Computed values

LAK + Boltzmann transport with a constant mean free path gives Pt<sub>5</sub>SiSb in #123 (geometry optimized at the r²SCAN level) (remark: not checked against measurements) an orbital MR (B ⊥ I, Bλ = 100 T nm, three-axis average) of 1.2 %, an orbital MR (B ⊥ I, Bλ = 1000 T nm, three-axis average) of 35 %, a longitudinal orbital magnetoresistance Δρ/ρ at Bℓ = 100 T nm, averaged over three axes of 0.46 % and a longitudinal orbital magnetoresistance Δρ/ρ at Bℓ = 1000 T nm, averaged over three axes of 13 %.
HSE06 predicts that Br on O's site in MgO in Fm-3m (with the pure elements as reservoirs) (remark: not checked against measurements) has a defect formation energy E^f for a mid-gap Fermi level of 6.83 eV, a stable charge state q at midgap E<sub>F</sub> of 1 e and a defect formation energy of the +1 charge state for E<sub>F</sub> at the valence band edge of 3.56 eV.
rev-vdW-DF2 gives the reaction Ir(CH2CHCHCH2)Cp(g) + 1/4 N2H4(g) → Ir(s) + CpH(g) + CH2CHCHCH2(g) + 1/4 N2(g) (remark: this method missed its lab check, putting depositions too far uphill) an electronic energy change of the reaction, ΔE of -0.69 eV, a Δ<sub>r</sub>G at 200 °C, p<sub>i</sub> = 1 bar for every gas of -1.66 eV, a Δ<sub>r</sub>G at 300 °C, p<sub>i</sub> = 1 bar for every gas of -1.84 eV and a Δ<sub>r</sub>G at 400 °C, p<sub>i</sub> = 1 bar for every gas of -2.02 eV.
PBEsol ΔSCF on r²SCAN geometries predicts that a vacancy on the oxygen sublattice in zircon-type hafnium orthosilicate (charge 0, atom: O with 1 Si at 1.65 Å and 2 Hf at 2.12 to 2.22 Å, 2.4 Å from the defect) (remark: such values missed their lab check) has an O 1s XPS chemical shift relative to the defect-free host of 0.19 eV.
PBEsol on HSE06 geometries predicts that interstitial F in InGaZnO4 in P2/m (Ga and Zn ordered in rows, charge 0, spin 1/2, about Cs symmetry, nucleus: Zn with 4 O at 1.96 to 1.99 Å, 3.53 Å from the atom with the most spin, mean of 2 alike) has a site spin magnetisation (Voronoi-cell integration) of 0.011 electrons.
scalar-relativistic r²SCAN predicts that the lithium–tellurium neutral-atom pair in isolation (most stable electronic state found) has an E(HOMO) at a distance of 0.8 Å of -5.13 eV, an E(HOMO) at a distance of 0.9 Å of -4.94 eV, an E(HOMO) at a distance of 1 Å of -4.80 eV, an E(HOMO) at a distance of 1.1 Å of -4.75 eV, an E(HOMO) at a distance of 1.2 Å of -4.82 eV and an E(HOMO) at a distance of 1.3 Å of -5.07 eV.
optB88-vdW//rev-vdW-DF2 predicts that Cu(acac)2 adsorbed on Al-terminated θ-CuAl2(001) precovered with 5.5 C2H5 per nm² (1.83 nm² cell, acac: acetylacetonate) (remark: the same calculation in rev-vdW-DF2 missed its lab check on clean surfaces; the surface itself rearranges; it may split as it lands; a bond is so stretched that an adsorbate may be little more than its pieces; it binds differently on the clean surface) has an E<sub>ads</sub> − E<sub>ads</sub>(clean surface), positive if weaker of 3.55 eV.
r²SCAN-D4//ωB97X-D3(BJ) gives the gas-phase reaction SiCl(CH3)3 + SiH3OH → Si(CH3)3(OSiH3) + HCl (second reactant: a molecular model of a lone silanol, in its smallest model; surface modeled: silica) (remark: not checked against measurements) a H(products) − H(reactants) at 298 K of -11.9 kJ mol⁻¹.
scalar-relativistic r²SCAN predicts that the tin–xenon neutral-atom pair in isolation (ΔE = E<sub>pair</sub> − ΣE_atom, lowest electronic state identified) (remark: not checked against measurements) has a pair potential V(r) at r = 0.8 Å of 774.4 eV, a pair potential V(r) at r = 0.9 Å of 494.8 eV, a pair potential V(r) at r = 1 Å of 317.2 eV, a pair potential V(r) at r = 1.1 Å of 207.5 eV, a pair potential V(r) at r = 1.2 Å of 139.3 eV and a pair potential V(r) at r = 1.3 Å of 95.74 eV.
BEEF-vdW on rev-vdW-DF2 geometries predicts that an ordered monolayer of the phosphonic acid C8H19O3P (R-PO(OH)2 → RPO3H* + H*, R = octyl, H* on a surface anion) on bare wurtzite ZnO(10-10) (molecular coverage 2.98 nm⁻², 1 per periodic cell) (remark: not checked against measurements) has a reaction energy per molecule relative to the uncoated surface and gas-phase molecules (negative = favorable) of -3.44 eV.
rev-vdW-DF2 predicts that C<sub>2</sub>H<sub>6</sub>(a) → C<sub>2</sub>H<sub>5</sub>(a) + H(a) on the Si-terminated (111) face of TiSi<sub>2</sub>, Strukturbericht C54 (remark: not checked against measurements) has a reaction energy for separately adsorbed reactants and products of 0.11 eV.
binary-encounter-Bethe (BEB) theory on Hartree-Fock orbitals with an ωB97M-V threshold predicts that gaseous Te(OH)2 (name: dihydroxotellurium) (remark: not checked against measurements) has a rate coefficient for ionization by electron impact (Maxwell–Boltzmann distribution, k_BT_e = 2 eV) of 4.3e-16 m³/s, a rate coefficient for ionization by electron impact (Maxwell–Boltzmann distribution, k_BT_e = 3 eV) of 2.6e-15 m³/s, a rate coefficient for ionization by electron impact (Maxwell–Boltzmann distribution, k_BT_e = 5 eV) of 1.3e-14 m³/s and a rate coefficient for ionization by electron impact (Maxwell–Boltzmann distribution, k_BT_e = 10 eV) of 6e-14 m³/s.